At the optB88-vdW level, Ta (space group Fd-3m) (remark: doubtful: it includes the strain energy of another functional's geometry) shows a total energy with respect to the Cccm structure of 29.85 meV per atom.